DFT results

PBEsol gives a neutral germanium-site vacancy (V_Ge) (site 1 of 2) in Ge2Si5 (space group #119) (70-atom cell) (remark: doubtful) a net spin moment of the cell of 0.245 μB and a largest spin moment on one atom of 0.025 μB.